First-principles data

- LaMn2 (space group Fd-3m, No. 227), cell parameters taken from LaAl2: GGA-PBEsol c44 12.31 GPa, max. atomic spin moment ms 3.376 μ_B, Poisson's ratio (Voigt–Reuss–Hill average) 0.309, speed of sound (longitudinal, polycrystalline) 2.618 km s⁻¹, polycrystalline shear wave velocity 1.377 km s⁻¹, θD from elastic constants 164.0 K
- Pu3Ge (space group P4mm, No. 99): PET-OMat-S (machine-learned potential) (remark: doubtful) c44 62.26 GPa, maximum zone-centre phonon frequency ω_max of the modelled cell 155.8 1/cm, Poisson's ratio (Voigt–Reuss–Hill average) 0.110, speed of sound (longitudinal, polycrystalline) 2.404 km s⁻¹, polycrystalline shear wave velocity 1.591 km s⁻¹, θD from elastic constants 185.7 K
- L12 Pt3Ge (space group Pm-3m, No. 221): GGA-PBEsol c44 65.25 GPa, Poisson's ratio (Voigt–Reuss–Hill average) 0.392, speed of sound (longitudinal, polycrystalline) 4.160 km s⁻¹, polycrystalline shear wave velocity 1.756 km s⁻¹, θD from elastic constants 239.7 K
- Ti4AuAsN2 (space group P-6m2, No. 187): MACE-MPA-0 (machine-learned potential) c44 68.79 GPa, Poisson's ratio (Voigt–Reuss–Hill average) 0.314, speed of sound (longitudinal, polycrystalline) 5.866 km s⁻¹, polycrystalline shear wave velocity 3.057 km s⁻¹, θD from elastic constants 429.9 K
- In2CO (space group R-3m, No. 166): MACE-MPA-0 (machine-learned potential) c44 17.79 GPa, Poisson's ratio (Voigt–Reuss–Hill average) 0.394, speed of sound (longitudinal, polycrystalline) 4.652 km s⁻¹, polycrystalline shear wave velocity 1.948 km s⁻¹, θD from elastic constants 263.4 K
- calcium metatantalate (CaTa2O6) (space group P4/mmm, No. 123), cell parameters taken from SrTa2O6: MACE-MPA-0 (machine-learned potential) c44 58.13 GPa, Poisson's ratio (Voigt–Reuss–Hill average) 0.291, speed of sound (longitudinal, polycrystalline) 6.684 km s⁻¹, polycrystalline shear wave velocity 3.630 km s⁻¹, θD from elastic constants 499.1 K
- ordered Cd0.8Zn0.2O (space group R3m, No. 160): MACE-MPA-0 (machine-learned potential) c44 15.07 GPa, Poisson's ratio (Voigt–Reuss–Hill average) 0.405, speed of sound (longitudinal, polycrystalline) 4.389 km s⁻¹, polycrystalline shear wave velocity 1.754 km s⁻¹, θD from elastic constants 234.4 K
- SrPdSn3 (space group I4mm): PET-OMat-S (machine-learned potential) c44 13.87 GPa, Poisson's ratio (Voigt–Reuss–Hill average) 0.379, speed of sound (longitudinal, polycrystalline) 3.327 km s⁻¹, polycrystalline shear wave velocity 1.467 km s⁻¹, θD from elastic constants 164.2 K
- CdInAlSe4 (space group I-4): SevenNet-0 (machine-learned potential) c44 19.85 GPa, Poisson's ratio (Voigt–Reuss–Hill average) 0.265, speed of sound (longitudinal, polycrystalline) 3.011 km s⁻¹, polycrystalline shear wave velocity 1.704 km s⁻¹, θD from elastic constants 183.5 K
- Cs3CrO8 (space group I-42m): SevenNet-0+D3(BJ) (machine-learned potential) c44 7.81 GPa, Poisson's ratio (Voigt–Reuss–Hill average) 0.352, speed of sound (longitudinal, polycrystalline) 2.887 km s⁻¹, polycrystalline shear wave velocity 1.379 km s⁻¹, θD from elastic constants 176.3 K
- RbKCdO2 (space group I4mm, No. 107): MACE-MPA-0+D3(BJ) (machine-learned potential) c44 7.18 GPa, Poisson's ratio (Voigt–Reuss–Hill average) 0.320, speed of sound (longitudinal, polycrystalline) 3.431 km s⁻¹, polycrystalline shear wave velocity 1.767 km s⁻¹, θD from elastic constants 206.1 K
- Sr3PbS4 (space group P4/mmm, No. 123), cell parameters taken from Sr3CaS4: PET-OMat-S+D3(BJ) (machine-learned potential) c44 21.25 GPa, Poisson's ratio (Voigt–Reuss–Hill average) 0.262, speed of sound (longitudinal, polycrystalline) 4.703 km s⁻¹, polycrystalline shear wave velocity 2.670 km s⁻¹, θD from elastic constants 299.0 K
- Al7N5P2 (space group R3m, No. 160): PET-OMat-S (machine-learned potential) c44 71.23 GPa, Poisson's ratio (Voigt–Reuss–Hill average) 0.262, estimated Vickers hardness (empirical correlation) 11.53 GPa, speed of sound (longitudinal, polycrystalline) 8.971 km s⁻¹, polycrystalline shear wave velocity 5.098 km s⁻¹, θD from elastic constants 718.5 K
- hR24-tungsten triboride: PET-OMat-S (machine-learned potential) c44 245.8 GPa, Poisson's ratio (Voigt–Reuss–Hill average) 0.197, speed of sound (longitudinal, polycrystalline) 7.863 km s⁻¹, polycrystalline shear wave velocity 4.832 km s⁻¹, θD from elastic constants 756.6 K
- Fe2Ga2Se5 (space group P-3m1, No. 164), cell parameters taken from Fe2Ga2S5: rVV10 c44 20.87 GPa, max. atomic spin moment ms 2.452 μ_B
- Co4Pd (space group R-3m): MACE-MPA-0 (machine-learned potential) c44 79.54 GPa, Poisson's ratio (Voigt–Reuss–Hill average) 0.285, speed of sound (longitudinal, polycrystalline) 5.707 km s⁻¹, polycrystalline shear wave velocity 3.131 km s⁻¹, θD from elastic constants 453.9 K
- ZrAg5 (space group P4/mmm): MACE-MPA-0 (machine-learned potential) c44 47.35 GPa, Poisson's ratio (Voigt–Reuss–Hill average) 0.369, speed of sound (longitudinal, polycrystalline) 3.570 km s⁻¹, polycrystalline shear wave velocity 1.625 km s⁻¹, θD from elastic constants 205.2 K
- SnPb2S3 (space group P-3m1, No. 164): MACE-MPA-0 (machine-learned potential) c44 36.21 GPa, Poisson's ratio (Voigt–Reuss–Hill average) 0.298, speed of sound (longitudinal, polycrystalline) 3.542 km s⁻¹, polycrystalline shear wave velocity 1.898 km s⁻¹, θD from elastic constants 211.7 K
- Cd2Zn4S5Te (space group P3, No. 143): PET-OMAD-S (machine-learned potential) c44 21.11 GPa, Poisson's ratio (Voigt–Reuss–Hill average) 0.327, speed of sound (longitudinal, polycrystalline) 4.522 km s⁻¹, polycrystalline shear wave velocity 2.293 km s⁻¹, θD from elastic constants 272.1 K
- Zr2SnSe6 (space group P-31m, No. 162): rev-vdW-DF2 c44 9.46 GPa, Poisson's ratio (Voigt–Reuss–Hill average) 0.270
- CoCuAs (space group F-43m): GGA-PBEsol c44 49.10 GPa, Poisson's ratio (Voigt–Reuss–Hill average) 0.403, speed of sound (longitudinal, polycrystalline) 4.986 km s⁻¹, polycrystalline shear wave velocity 2.009 km s⁻¹, θD from elastic constants 284.0 K
- osmium(VIII) oxide (OsO4) (space group I-42m, No. 121): PET-OMat-S+D3(BJ) (machine-learned potential) c44 9.56 GPa, Poisson's ratio (Voigt–Reuss–Hill average) 0.208
- TaPt2Al5 (space group I4/mmm): MACE-MPA-0 (machine-learned potential) c44 67.12 GPa, Poisson's ratio (Voigt–Reuss–Hill average) 0.309, speed of sound (longitudinal, polycrystalline) 4.911 km s⁻¹, polycrystalline shear wave velocity 2.581 km s⁻¹, θD from elastic constants 345.8 K
- Fe12NiPd3 (space group Pm-3m, No. 221): GGA-PBEsol c44 111.7 GPa, max. atomic spin moment ms 2.842 μ_B, Poisson's ratio (Voigt–Reuss–Hill average) 0.352, speed of sound (longitudinal, polycrystalline) 5.635 km s⁻¹, polycrystalline shear wave velocity 2.693 km s⁻¹, θD from elastic constants 392.8 K